We ran r2SCAN+rVV10 on an isolated W adatom on Mo(110) under 1.5% biaxial compressive strain and found that its distance to the nearest Mo atom (at the easiest hop's saddle) is 2.35 Å, its height above the clean surface's outermost atom (at the easiest hop's saddle) is 1.84 Å, its Bader charge (at the easiest hop's saddle) is -0.17 e and its magnitude of its Hirshfeld spin moment (at the easiest hop's saddle) is 0.00 μB.